Simulation summary

HSE06-D3(BJ)//r²SCAN+rVV10 gives the reaction Mo(C6H6)* + H2 → Mo(H2)* + C6H6 (with the co-reactant's H-H bond parted) on a-Al2O3 (7.2 OH nm⁻²) with adsorbed Mo(C6H6) formed from Mo(C6H6)2 by release of C6H6 (1.11 nm² supercell) (remark: not checked against measurements; its electronic state is in doubt; one patch of a glass that a learned potential made; the adsorbed product is no minimum; the precursor's own reaction is doubtful; the slab has a lower form) a reaction energy from the separated reactants to the adsorbed products of 0.14 eV and a product desorption energy of 0.85 eV.